Calculated properties

thermal atomic layer deposition of MoSi₂ from MoOCl₄ followed by SiCl₄ and then H₂ on the Mo/Si-terminated (110) surface of tetragonal MoSi₂, doses: 10 Pa for 2 s then 100 Pa for 10 s then 100 Pa for 10 s, with 5 s purges by a mean-field microkinetic model on r²SCAN+rVV10//rev-vdW-DF2 (worse than guessing on published processes) (remark: this model missed its lab check; no growth of MoSi2, with solid SiO2 favoured; that may be false, as this functional puts deposition too far uphill) => net Mo growth per cycle at 400 °C 0.00 atoms/nm², net Si growth per cycle at 400 °C 0.00 atoms/nm²
monoclinic HfO2 (P21/c), Lu on Hf's site next to Lu on Hf's site, net spin 1 μB at charge +1 and 0 μB at charge 0 by HISS (remark: such values missed their lab check) => photon energy of vertical emission on electron capture at charge +1, if radiative 4.12 eV
SiH₃SiH₂ on Si-terminated CoSi₂(111) pre-covered with 3.4 EtCp nm⁻², periodic surface cell of 1.49 square nanometres by rev-vdW-DF2 (remark: this method missed its lab check on clean surfaces; a bond is so stretched that an adsorbate may be little more than its pieces; the layer has a lower arrangement that the search missed; the clean surface was searched harder than the layer; the clean surface's cell may differ in width) => change in adsorption energy relative to the clean surface (positive = weaker binding) 1.10 eV
amorphous TiSi2O6, one CO molecule, at one cell's bottleneck, in a ring of 3 Ti, 4 Si and 7 O atoms, centred 2.13 Å from the nearest atom of the undisturbed glass, closest contact C to O 2.46 Å by r²SCAN+rVV10 (remark: not checked against measurements; a learned potential made the glass) => bottleneck energy of the easiest permeation path through the glass, relative to the permeant in vacuum 1.07 eV, ZPE correction to the permeation barrier 0.06 eV